Calculated properties

| crystal | case | method | remark | result |
|---|---|---|---|---|
| beta-gallium sesquioxide | complex formed by Sn incorporated on the Ga sublattice and a H interstitial defect | PBE0 | - | E$_{bind}$ ((Sn$_{\mathrm{Ga}}$–H$_{\mathrm{i}}$)$^{••}$ formed from Sn$_{\mathrm{Ga}}^{•}$ + H$_{\mathrm{i}}^{•}$, positive means attraction) -0.40 eV |
| rock salt lead monosulfide | Fe interstitial defect | r2SCAN+rVV10 with HSE06 band edges | further charges may be stable | number of unpaired electrons in the +3 charge state 5; number of unpaired electrons in the +2 charge state 4; number of unpaired electrons in the +1 charge state 3 |